Calculated properties

DFT-r2SCAN gives TiNiAs2 (Pnma, no. 62) a ΔH_f of -0.65 eV/atom.
r2SCAN+rVV10 gives Ba3Au3Zn (C2/m, no. 12) a modulus of rigidity (G) of 13 GPa and a Young's modulus of elasticity of 36 GPa.
DFT-r2SCAN gives the (111) surface of Y2AgGa (Fm-3m) a surface energy σ of 1.18 J m⁻².
DFT-r2SCAN gives MnCo3 (Pm-3m, no. 221) a volume of 11.7 Å³/atom.
r2SCAN+U predicts that GdNiO3 (Pnma, no. 62) has a ΔH_f of -2.45 eV/atom.
DFT-r2SCAN gives PdAg2Au2 (P-1) a B_0 of 136 GPa.
DFT-r2SCAN predicts that Pd5Se4 (P21/c, no. 14) (remark: with most of the surface rearranged) has an elongation of the crystal's equilibrium form of 1.06, a degree of flatness of the equilibrium particle shape of 1.502, a Wulff area fraction of the main facet family of 22 %, an average surface energy of the equilibrium crystal shape of 0.69 J m⁻², an energy of formation of a 5 nm nanocrystal of -0.220 eV/atom and a sphericity (Wulff construction) of 0.91.
DFT-r2SCAN predicts that the (310) surface of MnSc2Se4 (Fd-3m) (remark: on (310), with the saddle 0.77 eV below the gas) has a DFT-r2SCAN reaction barrier for H2O dissociation starting from the free molecule and clean surface of 0.00 eV.